crystal	symmetry	case	method	remark	maximum atomic magnetic moment [Bohr magnetons]	minimum atomic magnetic moment m_min (negative when opposite to the largest moment) [Bohr magnetons]	net magnetic moment per 36-atom cell (sum of atomic moments) [Bohr magnetons]
Ru	#194	free-standing [2-1-10] NW (diameter 1.51 nm), 36 atoms per unit cell	r²SCAN	magnetic here, unlike the bulk, perhaps spuriously; functionals differ widely on its moments; its moments gain little, and may vanish with more k-points	0.53	-0.50	0.16